Computed values

crystal; case; method; remark; log10 of the rate constant of crossing the barrier in s⁻¹ (from the adsorbed state, 300 °C); log10 of the rate constant of crossing the barrier in s⁻¹ (from the adsorbed state, 400 °C)
α-cristobalite SiO2(101) slab with 4.9 single Si–OH groups per square nanometer of surface; "reaction O-Si(SiCl3)Cl(OH)* + H2O → O-Si(SiCl3)(OH)2* + HCl (co-reactant's ligand exchange; following O-H* + Si2Cl6 → O-Si(SiCl3)Cl2* + HCl and then O-Si(SiCl3)Cl2* + H2O → O-Si(SiCl3)Cl(OH)* + HCl; the grafted Si is bonded to one O of the surface; SiCl3 = trichlorosilyl), 1.63 nm² cell"; transition-state theory on rev-vdW-DF2//r²SCAN+rVV10; "r2SCAN+rVV10 missed its lab check on barriers; a higher saddle may lie on the way; a lower path may exist"; 2.1; 3.4